At the r2SCAN meta-GGA level, a dilute Hf solute in Ta3W (space group Immm) shows a heat of solution of Hf of 0.39 eV, a heat of solution of Hf at saturation of 0.41 eV and a change of volume by one atom of Hf of 3.1 Å³. At the r²SCANh level, Ga26 Mn1 N27 (space group #225) shows a density of 7.43 g/cm³ and an energy above competing phases of 472 meV/atom. According to r2SCAN meta-GGA, pyrochlore Cd2Ir2O7 (remark: the magnetic order is undecided) has a largest atomic moment of 0.45 μB, a magnetisation of 0.08 T, a size of the spin polarisation at Fermi level of 31 % and a lead of parallel spins over the best other order of -4 meV per magnetic atom. According to r²SCAN+rVV10, P4 Th1 Y3 (space group #65) has a magnetic moment of 0.0 μB per atom. At the the study of adsorption in HSE06 (starting from r²SCAN's structures) level, the (100) surface of Ag5 Au4 Zn2 (space group #10) shows an adsorption energy of H by HSE06 of 0.27 eV, an adsorption energy of Cl by HSE06 of -1.09 eV and an adsorption energy of H less that of Cl by HSE06 of 1.36 eV. According to r²SCAN's harmonic phonons, and in part a learned potential's expansion of a structure that it relaxed and DFT didn't, luzonite Ga3AlAs4 (space group #215) has a zero-point shift of the gap, with r2SCAN's phonons of -73 meV, a shift of the gap at 300 K from the static crystal's, with r2SCAN's phonons of -153 meV and a change of the gap with temperature near 300 K, with r2SCAN's phonons of -0.405 meV/K. At the HSE06 hybrid DFT level, hexagonal diamond Si (space group P63/mmc) shows a theoretical least direct gap of 1.71 eV. In experiments on Si (phase not stated), the smallest direct gap is 3.4 eV (4.2 K, at the Γ point). According to r2SCAN meta-GGA, the (411) surface of Mo4 Si3 V1 (space group #140) has a surface energy of 2.6 J/m². According to r²SCAN+rVV10, the (123) surface of Ag1 Cd1 Cu1 Se4 Sn1 (space group #82) has a surface energy of 0.6 J/m². At the DFT (PBEsol) level, NaCl-type LaSe shows a density of 6.64 g/cm³, an energy above competing phases of -135 meV/atom and a states at Fermi level of 0.64 per eV per atom. According to HSE06 hybrid DFT, Cu1 In1 S4 Si1 (space group #82) has a theoretical band gap of 2.8 eV. According to r²SCAN+rVV10, harmonic, rocksalt PbSe (element: Pb) has a root-mean-square displacement of Pb along one axis at 298 K by r2SCAN of 0.127 Å.